Computed values

B2 TiRu by MACE-MPA-0 (machine-learned potential) => bulk modulus B0 232 GPa
GaAs (space group F-43m, cubic), keeping the GaP lattice by PBE+D3(BJ) => bulk modulus B0 115 GPa [expt.: unstrained GaAs (F-43m): bulk modulus 76.9 GPa]
ordered Ta0.5Nb0.5C (space group P4/mmm, tetragonal) by DFT (PBE) => bulk modulus B0 314 GPa
HfGe3Si2N8 (space group Pm, monoclinic) by MACE-MPA-0 (machine-learned potential) => bulk modulus B0 174 GPa
Cs2PbSnI6 (space group P4/m, tetragonal) by PET-OMAD-S (machine-learned potential) => bulk modulus B0 16 GPa
ordered InTe0.5Se0.5 (space group R3m, rhombohedral) by PET-MAD-S 1.6+D3(BJ) (machine-learned potential) => bulk modulus B0 27 GPa
InGa2As2Sb (space group P3m1) by DFT (PBEsol) => bulk modulus B0 55 GPa
body-centered cubic Na by PET-MAD-S 1.6 (machine-learned potential) => bulk modulus B0 9 GPa [expt.: bulk modulus 6.8 GPa (isothermal)]
Hg3S2Se (space group P3m1, trigonal) by DFT (LDA) => bulk modulus B0 63 GPa
MgCd2ZnO4 (space group Pm, monoclinic) by MACE-MPA-0 (machine-learned potential) => bulk modulus B0 97 GPa
Mn4N (space group Pm-3m, cubic) by r2SCAN+rVV10 (remark: doubtful) => bulk modulus B0 112 GPa
defect chalcopyrite CdIn2Te4 by MACE-MPA-0 (machine-learned potential) => bulk modulus B0 25 GPa